{"compound": "indium gallium oxide (amorphous, 3 In per 1 Ga)", "system": "O atom (bonded to 2 In and 1 Ga; 2.99 Å from the defect) at an O vacancy holding one H (charge +1; as H on metal; the missing O was bonded to 3 In; nearest metals In at 2.2 Å, In at 2.5 Å, In at 2.6 Å, In at 2.8 Å and Ga at 3.0 Å)", "method": "LAK on r2SCAN geometries", "remark": "such values missed their lab check; a learned potential made the glass", "¹⁷O quadrupolar coupling constant C_Q [MHz]": 4.26}
{"compound": "indium gallium oxide (amorphous, 1 In per 2 Ga)", "system": "O atom (bonded to 2 In and 1 Ga; 2.75 Å from the defect) at an O vacancy holding two H (charge 0; as two H on metals; the missing O was bonded to 2 In and 1 Ga; nearest metals Ga at 1.9 Å, Ga at 2.7 Å, In at 2.9 Å, Ga at 3.2 Å and In at 3.3 Å)", "method": "HSE06 on r2SCAN geometries", "remark": "such values missed their lab check; a learned potential made the glass", "¹⁷O quadrupolar coupling constant C_Q [MHz]": 6.20}
{"compound": "indium zinc oxide (amorphous, 1 In per 3 Zn)", "system": "O atom (neighbours Zn at 1.85 Å (which has 3 O), Zn at 1.89 Å (4 O), Zn at 1.89 Å (4 O); 3.74 Å from the defect) at an O vacancy (charge 0; the missing O was bonded to 1 In and 3 Zn; nearest metals Zn at 1.8 Å, Zn at 1.9 Å, In at 2.2 Å, Zn at 2.8 Å and Zn at 3.4 Å)", "method": "r2SCAN meta-GGA", "remark": "such values missed their lab check; a learned potential made the glass", "¹⁷O quadrupolar coupling constant C_Q [MHz]": 3.39, "quadrupole asymmetry parameter η": 0.71}
{"compound": "a-InGaZnO (In:Ga:Zn = 1:3:2)", "system": "O atom (bonded to 2 Ga and 1 Zn; 3.76 Å from the defect) at an O vacancy (charge +2; the missing O was bonded to 1 In, 2 Ga and 1 Zn; nearest metals In at 2.1 Å, Zn at 2.3 Å, Ga at 2.4 Å, Ga at 2.4 Å and In at 2.8 Å)", "method": "LAK on r2SCAN geometries", "remark": "such values missed their lab check; a learned potential made the glass", "¹⁷O quadrupolar coupling constant C_Q [MHz]": -4.54}
{"compound": "a-InGaZnO (In:Ga:Zn = 1:4:1)", "system": "O atom (bonded to 3 Ga; 3.68 Å from the defect) at an O vacancy holding two H (charge 0; as two H on metals; the missing O was bonded to 1 In, 1 Ga and 2 Zn; nearest metals Zn at 1.9 Å, Zn at 2.0 Å, In at 2.2 Å, Ga at 2.3 Å and Ga at 3.6 Å)", "method": "r2SCAN meta-GGA", "remark": "such values missed their lab check; a learned potential made the glass; includes a lasting rearrangement of the glass", "¹⁷O quadrupolar coupling constant C_Q [MHz]": 3.49, "quadrupole asymmetry parameter η": 0.07}
{"compound": "a-InGaZnO (In:Ga:Zn = 3:1:1)", "system": "O atom (bonded to 3 In and 1 Zn; 2.55 Å from the defect) at an O vacancy holding one H (charge +1; as H on metal; the missing O was bonded to 2 In and 2 Zn; nearest metals Zn at 1.9 Å, Zn at 1.9 Å, In at 2.1 Å, In at 2.5 Å and Zn at 3.7 Å)", "method": "LAK on r2SCAN geometries", "remark": "such values missed their lab check; a learned potential made the glass", "¹⁷O quadrupolar coupling constant C_Q [MHz]": 1.64}
{"compound": "am-Ga2O3", "system": "O atom (bonded to 3 Ga; 3.78 Å from the defect) at an O vacancy holding one H (charge -1; as H on metal; the missing O was bonded to 3 Ga; nearest metals Ga at 1.5 Å, Ga at 1.7 Å, Ga at 2.0 Å, Ga at 3.1 Å and Ga at 3.3 Å)", "method": "LAK on r2SCAN geometries", "remark": "such values missed their lab check; a learned potential made the glass; metals trap two of the electrons", "¹⁷O quadrupolar coupling constant C_Q [MHz]": 6.40}
{"compound": "amorphous In-Ga-Zn oxide (In:Ga:Zn = 3:1:2)", "system": "O atom (bonded to 2 In and 1 Zn; 3.94 Å from the defect) at an O vacancy (charge +2; the missing O was bonded to 1 In, 2 Ga and 1 Zn; nearest metals Zn at 2.2 Å, Ga at 2.3 Å, Ga at 2.4 Å, In at 2.5 Å and Zn at 3.4 Å)", "method": "HSE06 on r2SCAN geometries", "remark": "such values missed their lab check; a learned potential made the glass", "¹⁷O quadrupolar coupling constant C_Q [MHz]": 4.31}
{"compound": "gallium zinc oxide (amorphous, 1 Ga per 1 Zn)", "system": "O atom (bonded to 2 Ga and 2 Zn; 3.50 Å from the defect) at interstitial H (charge -1; as a hydroxyl; nearest metals Zn at 2.3 Å, Zn at 2.5 Å, Zn at 2.6 Å, Zn at 2.6 Å and Ga at 2.8 Å)", "method": "r2SCAN meta-GGA", "remark": "such values missed their lab check; a learned potential made the glass; metals trap two of the electrons", "¹⁷O quadrupolar coupling constant C_Q [MHz]": 3.44, "quadrupole asymmetry parameter η": 0.50}
{"compound": "amorphous In-Ga-Zn oxide (In:Ga:Zn = 2:3:1)", "system": "O atom (bonded to 1 In and 2 Ga; to 1 In and 3 Ga without the defect; 2.36 Å from the defect) at an O vacancy (charge +2; the missing O was bonded to 1 In, 1 Ga and 1 Zn; nearest metals Zn at 2.3 Å, In at 2.4 Å, Ga at 2.6 Å, In at 3.0 Å and In at 3.2 Å)", "method": "LAK on r2SCAN geometries", "remark": "such values missed their lab check; a learned potential made the glass; includes a lasting rearrangement of the glass", "¹⁷O quadrupolar coupling constant C_Q [MHz]": 5.49}
{"compound": "amorphous Ga-Zn oxide (Ga:Zn = 5:1)", "system": "O atom (bonded to 2 Ga and 1 Zn at 1.80 to 2.15 Å), defect-free, quenched sample 7", "method": "LAK on r2SCAN geometries", "remark": "such values missed their lab check; a learned potential made the glass", "¹⁷O quadrupolar coupling constant C_Q [MHz]": -4.44}
{"compound": "a-InGaZnO (In:Ga:Zn = 5:1:6)", "system": "O atom (bonded to 3 In and 1 Zn at 1.97 to 2.21 Å), defect-free, melt-quenched sample 7", "method": "LAK on r2SCAN geometries", "remark": "such values missed their lab check; a learned potential made the glass; the sign means little, as η is near 1", "¹⁷O quadrupolar coupling constant C_Q [MHz]": -1.60}
{"compound": "amorphous InGaZnO4 with a low mass density of 5.53 g cm⁻³", "system": "O atom (bonded to 2 Ga and 1 Zn; 3.30 Å from the defect) at an O vacancy (charge 0; the missing O was bonded to 2 In and 2 Ga; nearest metals Ga at 1.8 Å, In at 1.9 Å, Ga at 2.4 Å, In at 2.6 Å and Ga at 3.4 Å)", "method": "HSE06 on r2SCAN geometries", "remark": "such values missed their lab check; a learned potential made the glass", "¹⁷O quadrupolar coupling constant C_Q [MHz]": 4.76}
{"compound": "indium gallium oxide (amorphous, 1 In per 1 Ga)", "system": "O atom (bonded to 2 In and 1 Ga; 3.02 Å from the defect) at an O vacancy holding two H (charge +2; as one H on metal and a hydroxyl; the missing O was bonded to 2 In and 1 Ga; nearest metals Ga at 1.8 Å, In at 2.3 Å, In at 2.9 Å, In at 3.7 Å and Ga at 3.7 Å)", "method": "LAK on r2SCAN geometries", "remark": "such values missed their lab check; a learned potential made the glass", "¹⁷O quadrupolar coupling constant C_Q [MHz]": 4.17}
{"compound": "indium zinc oxide (amorphous, 1 In per 5 Zn)", "system": "O atom (bonded to 2 In and 2 Zn; 3.40 Å from the defect) at an O vacancy holding one H (charge -1; as H on metal; the missing O was bonded to 2 In and 2 Zn; nearest metals Zn at 1.8 Å, In at 2.3 Å, In at 2.4 Å, Zn at 2.7 Å and Zn at 3.6 Å)", "method": "LAK on r2SCAN geometries", "remark": "such values missed their lab check; a learned potential made the glass; it may ionize in a larger cell; metals trap two of the electrons, and in HSE06 such forms are almost never as stable as charge +1", "¹⁷O quadrupolar coupling constant C_Q [MHz]": 2.71}
{"compound": "a-InGaZnO (In:Ga:Zn = 3:2:1)", "system": "O atom (bonded to 3 In and 1 Ga; 3.00 Å from the defect) at an O vacancy (charge 0; the missing O was bonded to 2 In and 1 Ga; nearest metals In at 1.5 Å, In at 1.8 Å, Ga at 2.2 Å, In at 3.6 Å and Ga at 3.7 Å)", "method": "HSE06 on r2SCAN geometries", "remark": "such values missed their lab check; a learned potential made the glass; the structure isn't a minimum in HSE06", "¹⁷O quadrupolar coupling constant C_Q [MHz]": -3.26}